[rev-vdW-DF2//r2SCAN+rVV10] a-HfO2 slab with 6.7 surface OH per nm², reaction Hf(NO3)4 → Hf(NO3)3* + NO3* at a full inhibitor layer of acetic acid (bound by AcOH + OH* → C2H3O2* + H2O; 6.7 per nm²), in-plane cell area 1.19 nm² (remark: not checked against measurements; a surface atom is drawn up, over an unknown barrier; one patch of a glass that a learned potential made): reaction energy (from the separated reactants to the adsorbed products) = 0.71 eV
[RPBE//r2SCAN+rVV10] bare TiN(100), reaction C2H5S* + H2 → EtSH + H* at a full inhibitor layer of ethanethiol (bound by EtSH → C2H5S* + ½ H2; 5.0 per nm²), 1.78 nm² cell (remark: r2SCAN+rVV10 missed its lab check on layers' densities and losses; from a constrained structure, not a true saddle): activation barrier (from the adsorbed state) = 0.70 eV, transition-state energy (relative to the separated reactants) = 1.10 eV
[optB88-vdW//r2SCAN+rVV10] bare (110) face of tungsten, HfCl4 adsorbed on a full inhibitor layer of octylphosphonic acid (bound by OctPO3H2 → PC8H18O3* + ½ H2; 5.4 per nm²), less one molecule per cell,, in-plane cell area 1.48 nm² (remark: not checked against measurements; the reference layer relaxed to a lower form): molecular adsorption energy (negative if bound) = -0.50 eV
[transition-state theory on HSE06-D3(BJ)//r2SCAN+rVV10] α-cristobalite SiO2(101) with 4.9 Q³ silanols per nm², reaction O-H* + HfCp(NMe2)3 → O-Hf(C5H5)(NMe2)2* + HNMe2 (HfCp(NMe2)3 = (cyclopentadienyl)tris(dimethylamido)hafnium), supercell area 1.63 nm², p_gas = 10 Pa (remark: r2SCAN+rVV10 missed its lab check on sticking probabilities; a lower path may exist): Arrhenius activation energy of the reaction from the adsorbed state (250 °C) = 0.06 eV, log10 of the rate constant of the reaction from the adsorbed state in s⁻¹ (250 °C) = 12.2, log10 of the reverse rate constant in s⁻¹ (250 °C) = 5.0, log10 of the reaction probability per collision (250 °C) = 0.0